Computed values

InGaZnO4 (amorphous), reaction In-O + H2 → In-H + H-O of one molecule with one In-O bond, one 2.18-Å bond chosen as typical, the In under attack bonded to 5 O, the departing O to 1 Ga, 1 Zn and 1 In at 114° and 126° to that bond; r²SCAN on r²SCAN+rVV10 geometries (remark: not checked against measurements; a learned potential made the glass; the search is unsure in glasses with a metal); energy of the molecule beside the bond before it reacts (relative to the free gas and the empty glass): 1.27 eV
ZnSnO3 (amorphous), reaction Zn-O + NH3 → Zn-NH2 + H-O of one molecule with one Zn-O bond, at one 1.96 Å bond picked for a low product, with the attacked Zn bonded to 4 O, and the leaving O to 3 Zn and 1 Sn at angles of 98°, 109° and 148° to the bond; PBE0-D3(BJ) on r²SCAN+rVV10 geometries (remark: not checked against measurements; a learned potential made the glass; other bonds change too; the search is unsure in glasses with a metal; includes a lasting rearrangement of the glass); energy of the molecule beside the bond before it reacts (relative to the free gas and the empty glass): 0.47 eV
Ta2O5 (amorphous), reaction Ta-O + H2S → Ta-SH + H-O of one molecule with one Ta-O bond, attack at the Ta of one TaO6 unit, 1.94 Å bond picked for low final-state energy, leaving O shared by 2 Ta with a bridging angle of 133°; rev-vdW-DF2 on r²SCAN+rVV10 geometries (remark: not checked against measurements; a learned potential made the glass; other bonds change too; the search is unsure in glasses with a metal); energy of the molecule beside the bond before it reacts (relative to the free gas and the empty glass): 0.21 eV
SnO2 (amorphous), reaction Sn-O + CH3OH → Sn-OCH3 + H-O of one molecule with one Sn-O bond, for one 1.92 Å Sn–O bond chosen for its low-energy transition state, attacked Sn coordinated by 6 O, leaving O by 2 Sn, Sn–O–Sn angle 140°; PBE0-D3(BJ) on r²SCAN+rVV10 geometries (remark: not checked against measurements; a learned potential made the glass; other bonds change too; the search is unsure in glasses with a metal); energy of the molecule beside the bond before it reacts (relative to the free gas and the empty glass): 0.45 eV
SiOₓ (amorphous, x = 1.5, cell formula Si44O66), reaction Si-O + NH3 → Si-NH2 + H-O of one molecule with one Si-O bond, single typical site: bond length 1.61 Å, Si under attack with 4 O neighbors, departing O with 2 Si neighbors and a bond angle of 165°; r²SCAN+rVV10 (remark: not checked against measurements; the glass is a bond-switching model; other bonds change too); energy of the molecule beside the bond before it reacts (relative to the free gas and the empty glass): -0.62 eV
HfO2 (amorphous), reaction Hf-O + H2S → Hf-SH + H-O of one molecule with one Hf-O bond, one scissile bond of 2.08 Å chosen for a low-energy transition state and product, 6 O around the attacked Hf, 3 Hf around the leaving O at 106° and 147° to the scissile bond; r²SCAN+rVV10 (remark: not checked against measurements; a learned potential made the glass; other bonds change too; the search is unsure in glasses with a metal); energy of the molecule beside the bond before it reacts (relative to the free gas and the empty glass): 0.33 eV
densified non-crystalline SiO2, reaction Si-O + H2 → Si-H + H-O of one molecule with one Si-O bond, for one 1.65 Å Si–O bond chosen for its low-energy transition state, attacked Si coordinated by 4 O, leaving O by 2 Si, Si–O–Si angle 123°; r²SCAN+rVV10 (remark: not checked against measurements; the glass is a bond-switching model); energy of the molecule beside the bond before it reacts (relative to the free gas and the empty glass): 0.04 eV
borophosphosilicate glass with three B and two P to 14 Si (modelled as Si28B6P4O75), reaction Si-O + HCl → Si-Cl + H-O of one molecule with one Si-O bond, at one 1.6 Å bond picked for a low product, with the attacked Si bonded to 4 O, and the leaving O to 1 B and 1 Si at an angle of 140° to the bond; r²SCAN+rVV10 (remark: not checked against measurements; the glass is a bond-switching model); energy of the molecule beside the bond before it reacts (relative to the free gas and the empty glass): -0.42 eV
As2Se3 (amorphous), reaction Se-Se + H2 → Se-H + H-Se of one molecule with one Se-Se bond, reacting bond 2.37 Å long, chosen for a low transition-state energy, attacked atom Se bonded to 1 Se and 1 As, leaving atom Se bonded to 1 Se and 1 As, angle 86° to the bond; PBE0-D3(BJ) on r²SCAN+rVV10 geometries (remark: not checked against measurements; a learned potential made the glass); energy of the molecule beside the bond before it reacts (relative to the free gas and the empty glass): -0.04 eV
a-Si:H with 10 at.% H (H12Si108 model), reaction Si-H + HBr → Si-Br + H2 of one molecule with one Si-H bond, one 1.5 Å bond picked to give a low product, attacked Si with 1 H + 3 Si and leaving H with 1 Si; PBE0-D3(BJ) on r²SCAN+rVV10 geometries (remark: not checked against measurements; a learned potential made the glass; some cells of the glass have a lower form); energy of the molecule beside the bond before it reacts (relative to the free gas and the empty glass): 0.09 eV
GeS2 (amorphous), reaction S-S + NH3 → S-NH2 + H-S of one molecule with one S-S bond, at one 2.05 Å bond picked for a low transition state and for a low product, with the attacked S bonded to 1 S and 1 Ge, and the leaving S to 1 S and 1 Ge at an angle of 104° to the bond; rev-vdW-DF2 on r²SCAN+rVV10 geometries (remark: not checked against measurements; a learned potential made the glass; other bonds change too); energy of the molecule beside the bond before it reacts (relative to the free gas and the empty glass): -1.39 eV
phosphosilicate glass (PSG) with P:Si = 1:8 (Si32P4O74 model), reaction Si-O + H2S → Si-SH + H-O of one molecule with one Si-O bond, single typical site: bond length 1.62 Å, Si under attack with 4 O neighbors, departing O with 2 Si neighbors and a bond angle of 148°; PBE0-D3(BJ) on r²SCAN+rVV10 geometries (remark: not checked against measurements; the glass is a bond-switching model); energy of the molecule beside the bond before it reacts (relative to the free gas and the empty glass): 0.76 eV
non-crystalline SiOCN with 11 atom % H (represented by Si40O40N18C10H14), reaction Si-O + HCl → Si-Cl + H-O of one molecule with one Si-O bond, single typical site: bond length 1.6 Å, Si under attack with 4 O neighbors, departing O with 2 Si neighbors and a bond angle of 142°; r²SCAN on r²SCAN+rVV10 geometries (remark: not checked against measurements; the glass is a bond-switching model); energy of the molecule beside the bond before it reacts (relative to the free gas and the empty glass): 0.06 eV
silicon-rich amorphous SiN:H containing 13 at.% hydrogen (modeled as Si52N56H16), reaction Si-Si + NH3 → Si-NH2 + H-Si of one molecule with one Si-Si bond, one representative bond, r = 2.36 Å, attacked atom Si (neighbors H ×1, N ×2, Si ×1), leaving atom Si (neighbors N ×3, Si ×1, angles to the bond 104°/107°/116°); r²SCAN+rVV10 (remark: not checked against measurements; the glass is a bond-switching model); energy of the molecule beside the bond before it reacts (relative to the free gas and the empty glass): 0.95 eV
Si4O5N2 (amorphous), reaction Si-O + HCl → Si-Cl + H-O of one molecule with one Si-O bond, single typical site: bond length 1.62 Å, Si under attack with 3 O and 1 N neighbors, departing O with 2 Si neighbors and a bond angle of 124°; rev-vdW-DF2 on r²SCAN+rVV10 geometries (remark: not checked against measurements; a learned potential made the glass); energy of the molecule beside the bond before it reacts (relative to the free gas and the empty glass): -0.01 eV
GeSe2 (amorphous), reaction Se-Se + HBr → Se-Br + H-Se of one molecule with one Se-Se bond, d(Se–Se) = 2.34 Å for a single typical bond, attacked Se: 1 Se, 1 Ge, leaving Se: 1 Se, 1 Ge, 102° to the bond; r²SCAN on r²SCAN+rVV10 geometries (remark: not checked against measurements; a learned potential made the glass); energy of the molecule beside the bond before it reacts (relative to the free gas and the empty glass): -0.17 eV
GeSe (amorphous), reaction Ge-Se + HCl → Ge-Cl + H-Se of one molecule with one Ge-Se bond, single typical bond, r = 2.4 Å, nearest neighbors 2 Se + 2 Ge for the attacked Ge and 2 Ge for the leaving Se, θ(Ge–Se–Ge) = 96°; r²SCAN+rVV10 (remark: not checked against measurements; a learned potential made the glass); energy of the molecule beside the bond before it reacts (relative to the free gas and the empty glass): 0.05 eV
SiOₓ (amorphous, x = 1.75, cell formula Si40O70), reaction Si-Si + HBr → Si-Br + H-Si of one molecule with one Si-Si bond, for one 2.35 Å bond taken as typical, between an attacked Si with 3 O and 1 Si nearest neighbours and a leaving Si with 3 O and 1 Si at 106°, 109° and 117° to the bond; r²SCAN on r²SCAN+rVV10 geometries (remark: not checked against measurements; the glass is a bond-switching model); energy of the molecule beside the bond before it reacts (relative to the free gas and the empty glass): 0.17 eV
amorphous Hf2Si2O5N2, reaction Si-N + H2 → Si-H + H-N of one molecule with one Si-N bond, at one 1.69 Å bond picked as typical, with the attacked Si bonded to 2 O and 2 N, and the leaving N to 3 Si at angles of 120° and 151° to the bond; PBE0-D3(BJ) on r²SCAN+rVV10 geometries (remark: not checked against measurements; a learned potential made the glass; the search is unsure in glasses with a metal); energy of the molecule beside the bond before it reacts (relative to the free gas and the empty glass): -0.31 eV
amorphous hydrogenated silicon carbide (a-SiC:H) containing 42 at.% hydrogen (Si40C44H60 model), reaction Si-Si + H2S → Si-SH + H-Si of one molecule with one Si-Si bond, for one 2.47 Å bond taken as typical, between an attacked Si with 3 C and 1 Si nearest neighbours and a leaving Si with 3 C and 1 Si at 101°, 110° and 119° to the bond; rev-vdW-DF2 on r²SCAN+rVV10 geometries (remark: not checked against measurements; the glass is a bond-switching model); energy of the molecule beside the bond before it reacts (relative to the free gas and the empty glass): 2.05 eV
La2Si2O7 (amorphous), reaction Si-O + H2 → Si-H + H-O of one molecule with one Si-O bond, single site picked for low TS energy, d(Si–O) = 1.63 Å, attacked Si coordination 4 O, leaving O coordination 1 Si + 2 La, angles to the bond at that O = 99°, 124°; r²SCAN+rVV10 (remark: not checked against measurements; a learned potential made the glass; other bonds change too; the search is unsure in glasses with a metal; includes a lasting rearrangement of the glass); energy of the molecule beside the bond before it reacts (relative to the free gas and the empty glass): 0.81 eV
TiSi2O6 (amorphous), reaction Si-O + H2O → Si-OH + H-O of one molecule with one Si-O bond, single typical site: bond length 1.61 Å, Si under attack with 4 O neighbors, departing O with 2 Si neighbors and a bond angle of 134°; r²SCAN on r²SCAN+rVV10 geometries (remark: not checked against measurements; a learned potential made the glass; other bonds change too; the search is unsure in glasses with a metal; counted from a lower form of the glass); energy of the molecule beside the bond before it reacts (relative to the free gas and the empty glass): -0.68 eV
amorphous Na2Si2O5, reaction Si-O + HF → Si-F + H-O of one molecule with one Si-O bond, at one 1.64 Å bond picked as typical, with the attacked Si bonded to 4 O, and the leaving O to 2 Si at an angle of 130° to the bond; r²SCAN on r²SCAN+rVV10 geometries (remark: not checked against measurements; a learned potential made the glass; other bonds change too; the search is unsure in glasses with a metal); energy of the molecule beside the bond before it reacts (relative to the free gas and the empty glass): -0.99 eV
porous organosilica glass (SiCOH) with Me/Si = 2/3 (simulation cell: Si27C18O45H54), reaction Si-O + H2S → Si-SH + H-O of one molecule with one Si-O bond, site selected for a low-energy activated complex, Si–O distance 1.63 Å, first shell of 3 O and 1 C for the attacked Si and 2 Si for the leaving O, Si–O–Si = 144°; PBE0-D3(BJ) on r²SCAN+rVV10 geometries (remark: not checked against measurements; the glass is a bond-switching model); energy of the molecule beside the bond before it reacts (relative to the free gas and the empty glass): -0.27 eV
La2Hf2O7 (amorphous), reaction La-O + NH3 → La-NH2 + H-O of one molecule with one La-O bond, one 2.41 Å La–O bond picked for a low transition state and a low product, attacked La bonded to 6 O, leaving O bonded to 1 Hf and 2 La at 86° and 117° to the bond; r²SCAN+rVV10 (remark: not checked against measurements; a learned potential made the glass; other bonds change too; the search is unsure in glasses with a metal; the energy may include a settling of the glass); energy of the molecule beside the bond before it reacts (relative to the free gas and the empty glass): -0.12 eV